DFT results

Ni12SrB6 (No. 166), after r2SCAN structural relaxation by r2SCAN + SOC + Boltzmann transport with a constant relaxation time (remark: the same calculation in r2SCAN missed its lab check on Hall coefficients for a constant mean free path) → weak-field ordinary Hall coefficient at 295 K with the magnetic field along the a axis -1.18 ×10⁻¹⁰ m³/C, low-field ordinary Hall coefficient RH at 295 K for B ∥ c -0.260 ×10⁻¹⁰ m³/C, orientationally averaged weak-field ordinary Hall coefficient at 295 K -0.875 ×10⁻¹⁰ m³/C